Computed values

Al5Pd4Co(101) surface (space group P4/mmm), 8.7 Å slab | SevenNet-0 (machine-learned potential) | γ_surf 1.6 J/m2